Computed values

When a neutral Zn vacancy (site 4 of 5) in Y2NiZn7 (P-4m2) (30-atom cell) is calculated with r²SCAN, the density of states within about 0.4 eV of the Fermi level is 0.561 states/eV per atom. When Pb substituting for Bi in zinc bismuth oxide (ZnBi2O4) (C2/m, #12) (1 in 8) is calculated with HSE06 (remark: doubtful: it includes the strain energy of another functional's geometry), the substitution energy is 1.8 eV. When ordered BaMg2In1.5Ga0.5 (P-4m2, #115) is calculated with r2SCAN+SOC, the density of states within about 0.4 eV of the Fermi level is 0.589 states/eV per atom. We ran MACE-MPA-0 (machine-learned potential) on ordered Ga0.4Al0.6P0.5Sb0.5 (Cm, #8) and found that its shear modulus (Hill average) is 31.15 GPa, its Young's modulus (Hill average) is 80.36 GPa, its Poisson's ratio (Hill average) is 0.290 and its Vickers hardness (empirical estimate) is 4.703 GPa. When N substituting for O (site 3 of 3) in Gd2Ge2O7 (C2/m, #12) (1 in 21) is calculated with r²SCAN, the substitution energy is 5.0 eV. We ran DD-PBE0 on As substituting for Se (site 2 of 3) in ZnCd5Se5Te (P3, #143) (1 in 15) (remark: doubtful: the k-mesh, or the interpolation on it, may be too coarse) and found that its theoretical widest gap near the Fermi level is 0.582 eV. When the (1 0 0) face of ordered W0.75Mo0.25 (P4/nmm, #129) (6.3 Å film) is calculated with r²SCAN, the work function is 4.0 eV. When the (1 0 0) face of Mg-Sc-Au compound MgSc2Au2 (P4/mbm, #127) (19.1 Å film) is calculated with r2SCAN+D3(BJ), the work function is 3.6 eV. When Sb substituting for Te in magnesium silver aluminum telluride (Mg2AgAlTe4) (I-42m, #121) (1 in 20) is calculated with revM06, the theoretical gap between filled and empty levels is 2.523 eV, the net spin moment of the cell is 1 μB and the largest spin moment on one atom is 0.452 μB. When the (0 0 1) face of KGeTe3 (P-1, #2) (6.5 Å film) is calculated with N12 (remark: doubtful: it includes the strain energy of another functional's geometry), the surface energy is 0.2 J/m². We ran r2SCAN+SOC on Y substituting for Sc in scandium iridium boride (Sc2Ir6B) (Fm-3m, #225) (1 in 8) (remark: doubtful) and found that its density of states within about 0.4 eV of the Fermi level is 0.489 states/eV per atom. We ran GGA-PBEsol on Hf2As (P-62m) and found that its lowest optical phonon at the zone centre (negative if imaginary) is -65.59 cm⁻¹. We ran LDA on a neutral Ge self-interstitial in GeFCl (P1, #1) (36-atom cell, from the pure elements) (remark: doubtful: it includes the strain energy of another functional's geometry) and found that its defect formation energy is 1.4 eV. When a neutral vacancy on the In sublattice in scandium indium hafnium nitride (ScIn2Hf4N7) (C2/m, #12) (28-atom cell, from the pure elements) is calculated with MACE-MPA-0 (machine-learned potential), the defect formation energy is -3.2 eV. We ran GGA-PBEsol on zirconium cobalt germanide (ZrCoGe) (Cmc2_1, #36) and found that its density of states within about 0.4 eV of the Fermi level is 0.884 states/eV per atom. When the (0 1 0) face of calcium gold tin nitride (Ca4AuSnN2) (Amm2, #38) (7.0 Å film) is calculated with PET-MAD-S 1.6 (machine-learned potential), the surface energy is 1.0 J/m².